Computed values

MgSiP2 (Pna21), O on P's site, site 4a at 0.05 0.61 0.36 by r2SCAN with HSE06 band edges → zero phonon line (electron capture at charge +1) 1.40 eV, relaxation energy (electron capture at charge +1) 0.49 eV, mean phonon energy (electron capture at charge +1) 25 meV, classical barrier to nonradiative capture (electron capture at charge +1) 0.43 eV, emission peak if radiative (electron capture at charge +1) 0.91 eV, emission width at 300 K (electron capture at charge +1) 0.39 eV